DFT results

Zr₃NbS₈ (#166) by MACE-MPA-0 (machine-learned potential) (remark: doubtful: it includes the strain energy of another functional's geometry) => formation energy -1.4 eV per atom
Ti₃RhCo₅Ir₃ (#10) by PBEsol => formation energy -0.5 eV per atom
W2Mo3S9Se (Cm), sheet, 1 layer by HSE06+D3(BJ) (remark: doubtful: it includes the strain energy of another functional's geometry) => formation energy -0.9 eV per atom
ZrSn₃Te₈ (#10) by MACE-MPA-0 (machine-learned potential) (remark: doubtful: it includes the strain energy of another functional's geometry) => formation energy -0.3 eV per atom